Computed values

Within r2SCAN+rVV10, a substrate-free ZrO2 film with a thickness of 8 cation layers, cut parallel to the (011) plane of the polar Pca21 crystal (polar axis: c, adsorbed HCl: 3 per face, cell area: 38 Å²) (remark: the same calculation in HSE06 missed its lab check; it may have no barrier to the lower form; some molecules are loosely bound and turn easily; sensitive to the arrangement of H; only metastable; the k-mesh can miss a band edge) is found to have an ionisation energy (from the bulk band edge, polarization's positive face) of 7.98 eV and an ionisation energy (from the bulk band edge, polarization's negative face) of 9.14 eV. Within HSE06 on r2SCAN+rVV10 geometries, a substrate-free HfO2 film with a thickness of 8 cation layers, cut parallel to the (101) plane of the polar Pca21 crystal (polar axis c, in-plane lattice relaxed, with areas as cut, with 1 × (OH⁻ added on the positive face and H⁺ added on the negative face) per 36 Å² cell) (remark: not checked against measurements; sensitive to the arrangement of H; the k-mesh can miss a band edge) is found to have an ionisation energy (polarization's positive face) of 6.97 eV, an ionisation energy (polarization's negative face) of 6.89 eV, an electron affinity (polarization's positive face) of 1.48 eV, an electron affinity (polarization's negative face) of 1.39 eV and a computed band gap (counting any surface states) of 5.50 eV. a substrate-free Hf0.5Zr0.5O2 film with a thickness of 8 cation layers, cut parallel to the (101) plane of the polar Pca21 crystal (polar axis c, Hf and Zr in alternate planes, at +3% biaxial strain, with 1 × (OH⁻ added on the positive face and H⁺ added on the negative face) per 39 Å² cell) was studied in HSE06 on r2SCAN+rVV10 geometries (remark: not checked against measurements; sensitive to the arrangement of H; the k-mesh can miss a band edge), where its ionisation energy (polarization's positive face) equals 7.77 eV, its ionisation energy (polarization's negative face) equals 5.89 eV, its electron affinity (polarization's positive face) equals 3.28 eV, its electron affinity (polarization's negative face) equals 1.40 eV and its computed band gap (counting any surface states) equals 4.49 eV.